Calculated properties

Task: estimate the LDA result for niobium-site tungsten in NbTi2N3 (space group I4/mmm, No. 139) (1 out of 5).
Answer: D(E) averaged from about 0.4 eV below to about 0.4 eV above EF 0.429 states/eV per atom